InGaS2 (indium gallium sulfide) (space group P-6m2), +3% equibiaxial strain in (0001); r²SCAN+rVV10 (remark: without LO-TO splitting); maximum zone-center phonon frequency (no LO-TO splitting) 321 cm-1
Si2GeN4 (space group P2_1/m), uniaxial strain ε = +2% along [010]; GFN1-xTB (tight binding) (remark: without LO-TO splitting); maximum zone-center phonon frequency (no LO-TO splitting) 853 cm-1
CdZn3Te4 (cadmium zinc telluride) (space group Cm); PBEsol (remark: without LO-TO splitting); maximum zone-center phonon frequency (no LO-TO splitting) 181 cm-1
MoCr3O8 (space group Cmmm); SevenNet-0 (machine-learned potential) (remark: without LO-TO splitting); maximum zone-center phonon frequency (no LO-TO splitting) 747 cm-1